First-principles data

Si dangling bond (backed by three O) with Al in place of the Si near the interface of SiO2 on Si0.75Ge0.25(110) strained to Si, at a depth of 4.3 Å in amorphous SiO2 from interface 2
functional: HSE06 hybrid DFT
remark: one site in one model; a hybrid's energy for a metal is a doubtful reference; not checked against measurements
passivation reaction energy (negative if exothermic) exchanging atoms with fcc Al and Si (Fermi level at mid-gap of Si0.75Ge0.25): -1.60 eV

(001)Si/Si4O5N2 structure, N vacancy (charge 0; spin moment 1 μB; 3.0 Å into the amorphous Si4O5N2 from the interface; nearest its centre are O at 0.2 Å, Si at 1.6 Å and Si at 1.8 Å) in a stack
functional: PBEsol on HSE06 geometries
remark: atoms' shifts narrowly missed their lab check; one small model of the interface; atoms move off their sites
defect-induced O 1s BE shift in the initial-state approximation (one atom, 0.2 Å from the defect center): 0.05 eV
defect-induced Si 2p BE shift in the initial-state approximation (one atom, 1.6 Å from the defect center): -0.14 eV
defect-induced Si 2p BE shift in the initial-state approximation (one atom, 1.8 Å from the defect center): 0.05 eV
defect-induced N 1s BE shift in the initial-state approximation (one atom, 2.6 Å from the defect center): 0.21 eV
defect-induced O 1s BE shift in the initial-state approximation (one atom, 2.6 Å from the defect center): 0.06 eV
defect-induced O 1s BE shift in the initial-state approximation (one atom, 2.7 Å from the defect center): 0.05 eV

aqueous cleavage of the Si-O bond of SiH(SiH3)2-OH (a cluster model of silicon) by water (helped by H3PO4), 1 M etchant, 3 more waters treated explicitly, associative channel
functional: ωB97M-V/SMD//B3LYP-D4
remark: this method missed its lab check
electronic complexation energy (reactant complex minus separated reactants): -47.2 kJ/mol
relative electronic energy of TS1 (Si–O formation and H transfer, separated reactants set to zero): 9.0 kJ/mol
electronic energy of the intermediate adduct with respect to the isolated reactants: 0.4 kJ/mol
electronic energy of TS2 (Si-O bond cleavage and H transfer) relative to the separated reactants: -6.5 kJ/mol
product complex (PC) electronic energy relative to infinitely separated reactants: -40.1 kJ/mol

the reaction Al(CH3)2Cl* → Al(CH3)2* + Cl* on Al-terminated θ-CuAl2(001) precovered with 6.8 I per nm², 1.46 nm² cell
functional: rev-vdW-DF2
remark: this method missed its lab check on clean surfaces' barriers; the saddle has no imaginary mode on a rigid slab; the surface itself rearranges; it binds differently on the clean surface
transition-state destabilisation relative to the clean surface, both energies referenced to the gas (positive = less stable): 1.06 eV

HfN in Fm-3m, vacancy-assisted Ir migration, substituting for Hf, as a complex with a vacant Hf site
functional: PBEsol on r2SCAN geometries
remark: not checked against measurements
E_b(solute–vacancy), with E_b > 0 for attraction: 0.09 eV

amorphous Ta2O5 with 4.7 OH per nm², surface Ta atom (bonded to 5 O, and to Cl of the adsorbate; 1.9 Å below the adsorbate-free surface's top heavy atom) beside intact adsorbed HfCl4, coverage 0.79 per nm²
functional: r2SCAN ΔSCF on r2SCAN+rVV10 geometries
remark: its lab check passed, but had no case like this; one small patch, and a learned potential made the glass; the surface is metastable, as it has a lower form; less sure for a transition metal in a compound
E_B(Ta 4f7/2) − E_B(substrate Ta 4f7/2): -0.04 eV
initial-state contribution to the Ta 4f7/2 core-level shift relative to the substrate peak: -0.15 eV
core-hole screening contribution to the Ta 4f7/2 BE shift relative to the substrate signal: 0.11 eV

HfO2 in Pca21, complex formed by Ta incorporated on the Hf sublattice and Y incorporated on the Hf sublattice, most stable configuration of each charge state
functional: r2SCAN meta-GGA
remark: one charge would lose its carrier to a band; not checked against measurements
(0/+1) thermodynamic transition level above the valence band edge: -0.12 eV
d(E_T − E_V)/dp, +1/0 level: -3 meV/GPa
d(E_C − E_T)/dp, +1/0 level: 14 meV/GPa

gaseous AlCl2(OMe), name: dichloro(methoxo)aluminium
functional: G0W0@ωB97X-D3(BJ)//ωB97X-D3(BJ)
remark: not checked against measurements
negative of the energy of occupied level 8 relative to vacuum, counted from the highest, degenerate levels grouped: 16.9 eV
negative of the energy of occupied level 9 relative to vacuum, counted from the highest, degenerate levels grouped: 22.7 eV
negative of the energy of occupied level 10 relative to vacuum, counted from the highest, degenerate levels grouped: 25.3 eV
negative of the energy of occupied level 11 relative to vacuum, counted from the highest, degenerate levels grouped: 31.1 eV

BaO3Zr in Pm-3m, cubic perovskite, uniaxial tension along [111], lateral stresses relaxed
functional: r2SCAN meta-GGA
remark: past the first instability in r2SCAN
lateral strain normal to both the tensile axis and [1-10] at 22.5% elongation: -4.7 %
lateral strain normal to both the tensile axis and [1-10] at 25% elongation: -5.1 %
lateral strain normal to both the tensile axis and [1-10] at 27.5% elongation: -5.4 %
lateral strain normal to both the tensile axis and [1-10] at 30% elongation: -5.7 %
lateral strain normal to both the tensile axis and [1-10] at 32.5% elongation: -5.9 %
lateral strain normal to both the tensile axis and [1-10] at 35% elongation: -6.2 %

TaC in Fm-3m, in tension along [111], other stresses relaxed
functional: r2SCAN meta-GGA
remark: past the first instability in r2SCAN
effective elastic modulus of the slowest sound wave at tensile strain ε = 12.5%: 116.9 GPa
effective elastic modulus of the slowest sound wave at tensile strain ε = 15%: 83.3 GPa
effective elastic modulus of the slowest sound wave at tensile strain ε = 17.5%: 51.0 GPa
effective elastic modulus of the slowest sound wave at tensile strain ε = 27.5%: -64.3 GPa

antipolar orthorhombic (Pbca) ZrO2 with Y on 3.12% of the cation sites and H on 1.56% of the anion sites, stress-free, one quasi-random Zr31YO63H cell
functional: HSE06 on r2SCAN+rVV10 geometries
remark: not checked against measurements
computed band gap E_g (counting any defect levels): 5.40 eV

gas-phase ligand exchange Sc(N(CH3)2)3 + Zn(C2H5)2 → Sc(N(CH3)2)2(C2H5) + Zn(N(CH3)2)(C2H5)
functional: collision-limit rate theory on ωB97M-V//ωB97X-D3(BJ)
remark: not checked against measurements; no saddle was found, and the real rate may be far lower
upper limit to log10 of the reaction efficiency k/k_coll at 100 °C (high-pressure limit): -9.4
upper limit to log10 of the reaction efficiency k/k_coll at 200 °C (high-pressure limit): -7.2
upper limit to log10 of the reaction efficiency k/k_coll at 300 °C (high-pressure limit): -5.7
upper limit to log10 of the reaction efficiency k/k_coll at 400 °C (high-pressure limit): -4.7

pristine α-Al2O3(1-102), ordered monolayer of the sulfonic acid C8H18O3S (R-SO3H → RSO3* + H*, R = octyl, H* on a surface anion), 2.74 molecules/nm², 2 per cell
functional: optB88-vdW on rev-vdW-DF2 geometries
remark: this kind of calculation missed its lab check; such changes were mostly too negative
work function change upon coating (vacuum level shift, no band bending): -0.25 eV

parallel bilayer of GaSe-type AlTe in AbbA BccB stacking, anion positions in capital letters, lowest atomic plane first
functional: rev-vdW-DF2
remark: not checked against measurements
E_v vs. top-surface vacuum level: -5.229 eV
conduction band edge E_c relative to the vacuum level on the upper side: -3.823 eV

H-covered 4H-SiC(11-20), neutral As atom on Si's site, 1.07 nm² cell
functional: rev-vdW-DF2//r2SCAN+rVV10
remark: r2SCAN+rVV10 missed its lab check
fifth-to-first-layer segregation energy, negative if favourable: -0.81 eV
segregation energy from the fifth atomic layer to the second atomic layer (negative if favourable): 0.08 eV
E_seg(5→3), negative when segregation is favoured: 0.02 eV
segregation energy from the fifth atomic layer to the fourth atomic layer (negative if favourable): 0.00 eV
segregation energy from the fifth atomic layer to the top atomic layer, with that site's H gone to the gas as ½ H2 (negative if favourable): -2.48 eV

In on Hf's site near the interface of amorphous HfO2 on amorphous InGaZnO4, 5.7 Å into the amorphous HfO2 from interface 1, at a site bonded to 7 O
functional: TASK
remark: one site in one model; a metastable level in HSE06; involves a charge at which the stack's own anions bond to each other; not converged with the cell's size; the same calculation in HSE06 missed its lab check
(+1/0) charge transition level above the a-InGaZnO4 VBM: 1.12 eV